DFT results

Formula; Case; Functional; Remark; Surface work function prior to functionalisation [eV]
clean aluminum (111) surface; ordered monolayer of the amine C8H19N (R-NH2 → RNH2*, R = octyl), 4.15 molecules per nm², 2 per cell; rev-vdW-DF2; not checked against measurements; 4.23